First-principles data

Formula  Case  Theory  Remark  Result
reaction Rh(cyclo[CCH2CH2CHCHCH2CH2CH])(acac)* → Rh(acac)* + cyclo[CCH2CH2CHCHCH2CH2CH]* on Rh(211)  acac: acetylacetonate  harmonic transition-state theory on RPBE//rev-vdW-DF2  -  base-10 logarithm of the per-site reverse rate constant in s⁻¹ at 300 °C and unit coverages 6.9
the reaction H2* → 2 H* on Ru(0001) precovered with 3.1 Me-amd per nm²  1.59 nm² cell, Me-amd: N,N'-dimethylacetamidinate  harmonic transition-state theory on r2SCAN+rVV10//rev-vdW-DF2  the same calculation in rev-vdW-DF2 missed its lab check on clean surfaces' barriers; no saddle was found on the path  base-10 logarithm of the per-site reverse rate constant in s⁻¹ at 300 °C and unit coverages 5.4; log10 of the reactive sticking coefficient at 300 °C, neglecting site blocking by the layer 0.0
Si₃H₈* → SiH₃SiHSiH₃* + H* over Si-terminated Mo₃Si(110) in the presence of 3.0 CO per nm²  cell cross-section 1.35 nm^2  harmonic transition-state theory on optB88-vdW//rev-vdW-DF2  the same calculation in rev-vdW-DF2 missed its lab check on clean surfaces' barriers; an adsorbate has partly split  base-10 logarithm of the per-site reverse rate constant in s⁻¹ at 300 °C and unit coverages 7.4
the reaction SiH2Cl2* → SiH2Cl* + Cl* on Si-terminated C54-TiSi2(111) precovered with 4.4 CH3CH(CH3)O per nm²  1.36 nm² cell  harmonic transition-state theory on rev-vdW-DF2  this method missed its lab check on clean surfaces' barriers; the surface itself rearranges; the layer rearranges into a higher form than its reference, and a lower one may exist; the layer has a lower arrangement that the search missed; counts from the reactant's rearranged layer; the top may be too high, as its layer is in a higher form than the reactant's; the search may have missed a lower arrangement of the layer; getting through the layer probably has a higher barrier  base-10 logarithm of the per-site reverse rate constant in s⁻¹ at 300 °C and unit coverages 5.6
the reaction SiH3CH3* → SiH2CH3* + H* on Ni/Si-terminated NiSi(111) precovered with 1.9 (EtCp) per nm²  1.54 nm² cell  harmonic transition-state theory on RPBE//rev-vdW-DF2  no saddle was found on the path  base-10 logarithm of the per-site reverse rate constant in s⁻¹ at 300 °C and unit coverages 1.4
elementary step SiH₃CH₃* → SiH₂CH₃* + H* on the Si termination of tetragonal MoSi₂(112) at 5.6 nm⁻² I precoverage  cell cross-section 1.24 nm^2  harmonic transition-state theory on r2SCAN+rVV10//rev-vdW-DF2  the same calculation in rev-vdW-DF2 missed its lab check on clean surfaces' barriers; the layer rearranges into a higher form than its reference, and a lower one may exist; the surface itself rearranges; the barrier may be far too high, as the path may not begin at the reactant's lowest pose; the search may have missed a lower arrangement of the layer  base-10 logarithm of the per-site reverse rate constant in s⁻¹ at 300 °C and unit coverages 5.0
SiH₄* decomposition to SiH₃* and H* on the (211) face of iridium carrying 1.6 acetylacetonate groups per square nanometer  1.82 nm² cell, acac: acetylacetonate  harmonic transition-state theory on rev-vdW-DF2  this method missed its lab check on clean surfaces' barriers; a bond is so stretched that an adsorbate may be little more than its pieces; the layer rearranges into a higher form than its reference, and a lower one may exist; an adsorbed state may be short-lived; the layer has a lower arrangement that the search missed; counts from the reactant's rearranged layer; the search may have missed a lower arrangement of the layer; the saddle is mainly another motion than the bond's breaking; further bonds break past the saddle  base-10 logarithm of the per-site reverse rate constant in s⁻¹ at 300 °C and unit coverages -14.6